rev-vdW-DF2 predicts that the reaction AlI3* → AlI2* + I* on Al-terminated θ-CuAl2(001) precovered with 2.2 acac per nm² (1.83 nm² cell, acac: acetylacetonate) (remark: the layer has a lower arrangement that the search missed; the surface itself rearranges; the layer rearranges into a higher form than its reference, and a lower one may exist) has a dTS(Al-I), breaking bond of 3.14 Å, an imaginary frequency of the transition state (magnitude, rigid slab) of 49 cm^-1, a net charge on the adsorbate at the saddle point (Bader partitioning) of -1.15 e and a ZPVE correction to the forward barrier height of -0.02 eV.

rev-vdW-DF2 predicts that the AlCl2I* → AlCl2* + I* step on a η2-CuAl(001) slab with Al/Cu termination, Miller indices referred to axes b < c < a has a dTS(Al-I), breaking bond of 3.92 Å, an imaginary frequency of the transition state (magnitude, rigid slab) of 25 cm^-1, a net charge on the adsorbate at the saddle point (Bader partitioning) of -0.59 e and a ZPVE correction to the forward barrier height of -0.02 eV.

rev-vdW-DF2 predicts that the reaction AlI2* → AlI* + I* on Al-terminated Ni2Al3(10-11) has a dTS(Al-I), breaking bond of 3.04 Å, an imaginary frequency of the transition state (magnitude, rigid slab) of 20 cm^-1, a net charge on the adsorbate at the saddle point (Bader partitioning) of -0.68 e and a ZPVE correction to the forward barrier height of 0.00 eV.

rev-vdW-DF2 predicts that AlI3* dissociation to AlI2* and I* on the Al/Co-terminated CoAl(110) surface at a preadsorbed CO coverage of 6.6 nm⁻² (simulation cell of 0.91 nm² in the surface plane) (remark: the saddle has no imaginary mode on a rigid slab; the layer rearranges into a higher form than its reference, and a lower one may exist) has a dTS(Al-I), breaking bond of 3.38 Å, a net charge on the adsorbate at the saddle point (Bader partitioning) of 0.46 e and a ZPVE correction to the forward barrier height of -0.01 eV.